DFT results

rev-vdW-DF2 predicts that NH3 on Si-terminated NbSi2(10-12) has a shortest bond from adsorbate N to surface Nb of 2.40 Å and a longest N-H bond length within the adsorbate of 1.03 Å. r2SCAN+rVV10 gives wurtzite-type AlN with beryllium substituted on 16.7% and hafnium on 16.7% of the cation sites (0 GPa, one Al32Be8Hf8N48 quasirandom supercell, spatially uniform +P to −P switching through P6_3/mmc) (remark: not checked against measurements) a switching barrier of 163.1 meV per formula unit, an energy of the reversed state relative to the start, with the dopants left in place of -3.9 meV per formula unit and a spontaneous polarization (half the charge switched along c) of 119.5 μC/cm². RPBE//rev-vdW-DF2 gives the reaction Zn(hfac)* → Zn* + hfac* on Ru(0001) (hfac: hexafluoroacetylacetonate) (remark: this method puts whole depositions too far uphill) a reaction energy (each species adsorbed separately) of -0.15 eV. GGA-PBEsol gives zirconium-alloyed rutile TiO2 containing 1 Zr in place of Ti per 8 formula units ((001) epilayer with 0% strain along both in-plane directions, space group C2/m, axes as in undistorted rutile, ordered a ≤ b) (remark: the same calculation in PBEsol on the r2SCAN+rVV10 structure missed its lab check) an optical permittivity along a of 6.72, an optical permittivity along b of 6.72 and an optical permittivity along c of 8.09.